Calculated properties

- Ca3AuIn3Ge2 in P31m: AM05 mean density of states in a window of roughly ±0.4 eV centred on E_F 0.238 states/eV per atom
- Ti2Rh in I4/mmm, Ca substituting for Rh, 1 in 9: GGA-PBEsol substitution energy E_sub 4.60 eV